Simulation summary

orthorhombic Pb3ZrNb2O9 [#65] ((001) plane strained biaxially by +2.4%, remaining dimensions unchanged) was studied in r2SCAN, where its calculated bandgap equals 0.00 eV.